First-principles data

With PBE, we obtain for rhombohedral LaY$_4$N$_5$ (space group R$\bar{3}$m) a lattice constant a of 3.520 Å, a lattice constant c of 43.32 Å, a density of 6.051 g/cm³ and a mean distance to the nearest neighbour of 2.482 Å.